At the DFT-LDA level, zincblende aluminum phosphide shows a cell volume per atom of 20 Å3/atom.
At the DFT (PBE) level, Ta2NbP3 [P-6m2, #187] shows a calculated band gap of 0.0 eV.
According to HSEsol, K2TiF6 [P-3m1] (+1.5% shear strain between [11-20] and [1-100]) has a calculated lowest direct band-gap energy E_dir of 7.115 eV.
At the r2SCAN meta-GGA level, Ti2V4O9 [P-3c1, #165] shows a largest local magnetic moment (spin contribution) of 2.320 μB.
According to r2SCAN meta-GGA, LaCrTeO6 [P-31c, #163] has an E_f of -2.4 eV atom⁻¹.
According to CHGNet 0.3.0 (machine-learned potential), Sr3VO4 [Pm-3m, #221] has a cell volume per atom of 16 Å3/atom.
At the r2SCAN meta-GGA level, C40 NbSi2 [P6422] (-3.6% biaxial strain in the (0001) plane) shows a near-Fermi-level density of states (DOS, window half-width ≈ 0.2 eV) of 0.417 states/eV per atom, an elastic strain energy of 55.48 meV per atom and an average in-plane stress (tensile positive) of -17.43 GPa.
At the MEAM (force field) level, B2 nickel monoaluminide [Pm-3m, #221] ((001) plane strained biaxially by -0.5%) shows a lowest zone-center optical phonon frequency (negative if imaginary) of 307.1 cm⁻¹.
According to DFT (PBEsol), ZrSi3C2Ge2 [R3m, #160] has an E_f of 0.1 eV atom⁻¹.
At the MACE-MPA-0 (machine-learned potential) level, TaVO4 [P-421m, #113] shows a VRH shear modulus G of 90.14 GPa, a Young's modulus E in the Hill approximation of 234.9 GPa, an elastic modulus C11 of 256.8 GPa, an elastic modulus C12 of 172.7 GPa, an elastic modulus C13 of 140.5 GPa and an elastic modulus C33 of 379.0 GPa.
According to TPSS, a nanosheet of carbon (remark: without LO-TO splitting) has a highest optical phonon frequency at Γ of 1565 cm⁻¹.
In the lab, PbSeO4 (orthorhombic) shows a formation enthalpy of -617 kJ/mol. According to DFT (PBEsol), lead selenate [C2/c, #15] has an E_f of -0.9 eV atom⁻¹.
According to PBE0@PBE, GeSi2O6 [C222, #21] has a calculated band gap of 7.2 eV.
According to SevenNet-0 (machine-learned potential), HfNi5 [F-43m, #216] (uniaxial strain ∥ [110]: +1.5%) has a cell volume per atom of 12 Å3/atom.
At the WC level, ordered Ge0.5Si0.5S2 [I-4, #82] shows an E_f of -0.5 eV atom⁻¹.
At the DFT (PBE) level, Tm3V2Fe2 [Pbcm] shows a cell volume per atom of 19 Å3/atom.
At the SevenNet-0+D3(BJ) (machine-learned potential) level, ordered Mg0.5Zn0.5HfO3 [R3, #146] (remark: without LO-TO splitting) shows a highest optical phonon frequency at Γ of 647 cm⁻¹.
According to DFT-LDA, silver orthoborate [R32, #155] (uniaxial strain ∥ [0001]: +1.2%) (remark: doubtful: the average over energy may be far from the value at the Fermi level itself, and can even change the other way) has a near-Fermi-level density of states (DOS, window half-width ≈ 0.2 eV) of 0.235 states/eV per atom.
According to SevenNet-0 (machine-learned potential), Sn2SbVO6 [Pmm2, #25] (remark: doubtful: it relaxed to a cell whose proportions differ from the given one's by over 8%; without LO-TO splitting) has a highest optical phonon frequency at Γ of 724 cm⁻¹.
According to DFT-LDA, willemite-II silicon nitride (uniaxial strain ∥ [111]: -1%) has an elastic strain energy of 1.609 meV per atom and a uniaxial stress (tension positive) of -5.208 GPa.
According to DFT (PBE), a sheet of GaSbSe2Te (remark: doubtful) has an electron affinity of 5.2 eV.
According to DFT (PBE), TaNbC [P3m1, #156] (uniaxial strain ∥ [1-100]: -1.2%) has a calculated band gap of 0.0 eV.
At the DFT (PBE) level, Sc3RhCo2Sn3 [P-62m, #189] shows a cell volume per atom of 18 Å3/atom.
At the r²SCAN+rVV10 level, a nanosheet of germanium telluride shows an electron affinity of 3.5 eV.
According to Stillinger-Weber (force field), Cd6S4SeTe [P3m1, #156] has a lowest zone-center optical phonon frequency (negative if imaginary) of 36.64 cm⁻¹.
At the DFT (PBE) level, CuZnO2 [P3m1] shows a lowest zone-center optical phonon frequency (negative if imaginary) of 79.24 cm⁻¹.
According to PBE+U, Mn2CrGaO5 [P63/mmc, #194] has a net magnetic moment μ of 1.4 μB per atom.
At the DFT (PBEsol) level, In2CTe [R3m, #160] ((0001) plane strained biaxially by +1%) shows a near-Fermi-level density of states (DOS, window half-width ≈ 0.2 eV) of 0.018 states/eV per atom, an elastic strain energy of 1.925 meV per atom and an average in-plane stress (tensile positive) of 1.307 GPa.
At the r2SCAN meta-GGA level, ThAu [Cmcm, #63] shows a calculated band gap of 0.0 eV.
According to DFT (PBEsol), ordered Hf0.5Ti0.5B2 [P6/mmm, #191] (uniaxial strain ∥ [0001]: +2.4%) (remark: without LO-TO splitting) has a highest optical phonon frequency at Γ of 881 cm⁻¹.
According to PBE+D3(BJ), TaWS3Se [P3m1] (-1% biaxial strain in the (0001) plane) has a lattice parameter a of 3.223 angstrom, a c-axis length of 12.27 angstrom, a density ρ of 8.125 g/cc, a nearest-neighbor distance averaged over all atoms of 2.451 angstrom, a shortest Ta–neighbor distance in the first coordination shell of 2.435 angstrom and a first-shell Ta bond distance (max.) of 2.570 angstrom.
At the DFT-LDA level, ordered AlAs0.5Sb0.5 [R3m, #160] ((10-10) plane strained biaxially by +1.6%) (remark: without LO-TO splitting) shows a highest optical phonon frequency at Γ of 351 cm⁻¹.